Calculations on a Sn atom occupying a Ga lattice site complexed with a vacant Ga site (Sn_Ga–Va_Ga) in wurtzite GaN (space group P6_3mc) (charge +1, spin 3/2, about Cs symmetry, nucleus: Ga with 4 N at 1.93 to 1.95 Å, 3.91 Å from the atom with the most spin) with hybrid DFT (HSE06) (remark: the ground state is unsure) yield a CQ(⁶⁹Ga) of 13.2 MHz, an asymmetry parameter of the electric-field-gradient (EFG) tensor of 0.07, a ∫(ρ↑ − ρ↓) dV over the atom's Voronoi cell of -0.003 electrons, a net s-electron spin within the atom's projector augmented-wave sphere of -0.005 electrons, an atomic p spin population ρp (PAW sphere) of -0.010 electrons and a d contribution to the site's PAW-sphere spin magnetisation of 0.010 electrons.

Calculations on a Li atom occupying a Ga lattice site complexed with a vacant O site (Li_Ga–Va_O) in monoclinic Ga2O3 (charge -1, spin 1/2, on the O site with 3 Ga at a mean 1.91 Å and the Ga site with 6 O at a mean 2.00 Å, about C1 symmetry, nucleus: Ga with 3 O at 1.85 to 1.90 Å, with the most spin) with r2SCAN on HSE06 geometries (remark: this charge is never the stable one) yield a CQ(⁶⁹Ga) of -11.0 MHz and a ∫(ρ↑ − ρ↓) dV over the atom's Voronoi cell of 0.513 electrons.